Simulation summary

r²SCAN+rVV10 gives a TaO2 (110)/Pb2O3 (10-2) junction (remark: this method failed a lab check: work of separation) an ideal work of separation (W_sep) of 1.89 J/m^2.